First-principles data

Compound  Symmetry  Case  Theory  Remark  Result  measured
In2TeSeH2  P-6m2  -  GGA-PBEsol  -  wavenumber of the lowest-lying optical phonon at the Brillouin zone centre (negative if imaginary) 32.76 cm⁻¹  -
Br1 Cl5 Cs2 Si1  I4mm  -  GGA-PBEsol  -  C13 7.83 GPa; C33 16.17 GPa; C44 7.06 GPa; Poisson's ratio from the Hill-averaged bulk and shear moduli 0.269; v<sub>L</sub> (polycrystal) 2.389 km s⁻¹; transverse acoustic velocity v<sub>T</sub> in polycrystalline form 1.343 km s⁻¹  -
Li1 Lu1 S1 Te1  P3m1  -  HSE  -  cell length a 4.139 Å; c-axis lattice parameter 6.910 Å; mass density 5.533 g/cc; mean nearest-neighbour distance 2.554 Å  -
Pb3ZnSe2Te2  R3m  -  GFN1-xTB (tight binding)  -  volume 27 Å3/atom  -
Hf1 N1 V2  P4/nmm  -  r²SCAN  without LO-TO splitting  highest optical phonon frequency at Γ 524 cm⁻¹  -
LiNbO3-type zinc metatitanate  -  uniaxially strained by -3% along [0001]  GGA-PBEsol  -  static dielectric constant κ 41  unstrained ZnTiO3 (ilmenite, R-3): static permittivity 19 (ceramic, microwave, 10 GHz)
Al3 Ba1 Mg1  F222  -  optB88-vdW  -  DOS within ~0.4 eV of E<sub>F</sub> 0.383 states/eV per atom  -
Cd2 Mg2 S1 Te3  Pmm2  -  PET-OMAD-S (machine-learned potential)  without LO-TO splitting  highest optical phonon frequency at Γ 301 cm⁻¹  -
Pb3 S4 Se1 Sn2  R3m  -  PET-OMAD-S (machine-learned potential)  -  volume 25 Å3/atom  -
BeZnCdTe3  Cc  -  AK13  -  hole eff. mass (directional harmonic avg.) 0.338 m_e  -
lithium aluminum selenide (LiAlSe2)  P-3m1, #164  -  r²SCAN+D3(BJ)  -  volume 18 Å3/atom  -
RbCaSbI6  P312  +1.5% biaxial strain in the (0001) plane  SG4  -  theoretical minimum direct band gap 2.644 eV  -
Sr3SbBr3  Pm-3m  -  SG4  -  C44 11.08 GPa; Poisson's ratio from the Hill-averaged bulk and shear moduli 0.244; v<sub>L</sub> (polycrystal) 3.546 km s⁻¹; transverse acoustic velocity v<sub>T</sub> in polycrystalline form 2.062 km s⁻¹; θ<sub>D</sub>^el 204.6 K  -
O2 S1 Se1 Te2  Pm  -  r²SCAN+D3(BJ)  -  theoretical band-gap energy 1.6 eV  -
Fr2CdTe2  Ibam  -  TPSSh  -  theoretical minimum direct band gap 2.494 eV  -
Au3Cu  Pm-3m  -  MACE-MPA-0 (machine-learned potential)  -  heat of formation 0.0 eV/atom  Au3Cu (phase not stated): formation enthalpy -16.1 kJ/mol, or -0.0417 eV/atom (298 K)
Pd4Te7Se  P3m1  -  PET-OMAD-S (machine-learned potential)  -  bulk modulus K 72 GPa  -
Hf2 S3 Se5 Zr2  P3m1  (0001) plane strained biaxially by +1.5%  r²SCAN+D3(BJ)  -  lattice strain Δd/d<sub>0</sub> of the (0001) planes -0.701 %  -
In2 Mn1 Sc3  P4/mmm  -  GGA-PBEsol  -  DOS within ~0.2 eV of E<sub>F</sub> 0.813 states/eV per atom; spin polarization near the Fermi level -36.32 %; Voigt–Reuss–Hill shear modulus 42.56 GPa; VRH Young's modulus 109.4 GPa; C11 133.7 GPa; C12 62.00 GPa  -
Mg4 Rb1 Sr1  F-43m  -  r²SCAN  doubtful  DOS within ~0.2 eV of E<sub>F</sub> 0.771 states/eV per atom  -
Ga1 In1 La2  Fm-3m  -  GGA-PBEsol  -  DOS within ~0.2 eV of E<sub>F</sub> 0.638 states/eV per atom; average electron speed at the Fermi level 3.488 10⁵ m/s; polarization-averaged intraband plasma energy 3.340 eV; ρ × λ (directional average) 27.07 10⁻¹⁶ Ω m²  -
Be1 Br1 Cl2 Cs1  Cc  -  MS2  doubtful  hole eff. mass (directional harmonic avg.) 2.629 m_e  -
MgHgZn3Te5  R3m  -  optB88-vdW  -  heat of formation -0.5 eV/atom  -
Mo1 Ni5  Cmmm  -  EAM (force field)  -  Voigt–Reuss–Hill shear modulus 53.93 GPa; VRH Young's modulus 145.6 GPa; Poisson's ratio from the Hill-averaged bulk and shear moduli 0.350; v<sub>L</sub> (polycrystal) 4.986 km s⁻¹; transverse acoustic velocity v<sub>T</sub> in polycrystalline form 2.396 km s⁻¹; θ<sub>D</sub>^el 355.6 K  -